According to LDA, ZnPt2Ni in P4/mmm has a net moment of 0.00 μB per atom.
According to SG4, InGaAs2 in Cm has a volume of 25.3 Å³ per atom.
According to AM05, K3SbSe3 in R3m (on the lattice of K3SbTe3) has a mean electronic relative permittivity of 3.946, a long-wavelength refractive index (mean over directions) of 1.987 and a birefringence (extraordinary less ordinary index) of -0.232.
At the HSE06 level, Ga2AlCu3S6 in C2/m shows an energy of formation of -0.64 eV per atom.
At the PBEsol level, TlKGeCl5Br in Imm2 shows a computed band gap of 1.38 eV.
According to r2SCAN, AlCuLaSi2 in I4mm (on the lattice of LaPtAlSi2) has a density of states within about 0.2 eV of the Fermi level of 0.235 states/eV per atom, a Drude plasma energy (mean over directions) of 5.118 eV, a Drude plasma energy (in the basal plane) of 5.957 eV, a Drude plasma energy (along c) of 2.760 eV, a resistivity times mean free path, ρλ (mean over directions) of 18.78 10⁻¹⁶ Ω m² and a resistivity times mean free path, ρλ (in the basal plane) of 14.25 10⁻¹⁶ Ω m².
Experimentally, Ar (solid, Fm-3m) at ambient pressure has a band gap of 14.16 eV (4.2 K, exciton absorption series limit). At the LDA level, hcp Ar (at 8 GPa) shows a computed band gap of 8.94 eV.
At the r2SCAN level, In2SrBa2P4 in C2/m shows a mean electron mass of 0.32 electron masses.
According to SevenNet-0 (machine-learned potential), Ni2Pt2Cr in C2/m (remark: not the ground state) has a bulk modulus of 223 GPa.
At the optB88-vdW level, Nb4W5 in P-3m1 (remark: doubtful) shows a density of states within about 0.2 eV of the Fermi level of 0.534 states/eV per atom.
According to PET-MAD-S 1.6+D3(BJ) (machine-learned potential), PdCs2H3Cl in Amm2 (remark: doubtful: it relaxed to a cell whose proportions differ from the given one's by over 8%) has a volume of 23.0 Å³ per atom.
According to vdW-DF-cx, NbWSiGe in Pmm2 has a density of states within about 0.2 eV of the Fermi level of 0.555 states/eV per atom.
According to PBEsol, AgCuAl6 in P4/mmm has a bulk modulus of 96 GPa.
According to PBEsol, TaTiVO6 in P4_2nm has an energy of formation of -2.81 eV per atom.
According to MACE-MPA-0 (machine-learned potential), SnTiSr2O6 in I4/m has a volume of 12.9 Å³ per atom.
According to r2SCAN, ZrGe in P6_3/mmc has a density of states within about 0.2 eV of the Fermi level of 0.159 states/eV per atom, a mean Fermi velocity of 5.263 10⁵ m/s, a Drude plasma energy (mean over directions) of 2.763 eV, a Drude plasma energy (in the basal plane) of 2.524 eV, a Drude plasma energy (along c) of 3.187 eV and a resistivity times mean free path, ρλ (mean over directions) of 42.90 10⁻¹⁶ Ω m².
At the HSE06 level, CaGeO3 in Cmcm shows a computed band gap of 4.57 eV.
According to optB86b-vdW, Zn3AuIr2 in Cmmm has a density of states within about 0.2 eV of the Fermi level of 0.193 states/eV per atom.
According to HSE06, Mg2Ba2SeS3 in Pmm2 has a computed band gap of 3.10 eV.
According to r2SCAN+rVV10, Ga5AlCo4Rh2 in I4/mmm has a volume of 12.1 Å³ per atom.
At the HSE06 level, MnTiF6 in Fm-3m (-1% uniaxial strain along [111]) shows a computed band gap of 3.96 eV.
At the rSCAN level, Nb4AlSiC2 in P-6m2 shows an energy of formation of -0.66 eV per atom.
According to PBEsol, ZnHgCd2Te3S in Pmm2 has a bulk modulus of 46 GPa.
According to PBEsol, Al2Ga3P2N3 in R3m has an elastic Debye temperature of 514.9 K.